Calculated properties

| crystal | case | functional | average in-plane Young's modulus of the sheet [N/m] |
|---|---|---|---|
| SrSnO2 | sheet | MACE-MPA-0 (machine-learned potential) | 30.33 |
| indium(II) telluride | two-dimensional structure | DFT-r2SCAN | 45.11 |
| Al6TeSe3S2 | sheet | DFT-PBEsol | 71.09 |
| TiO2 | sheet | CHGNet 0.3.0 (machine-learned potential) | 95.02 |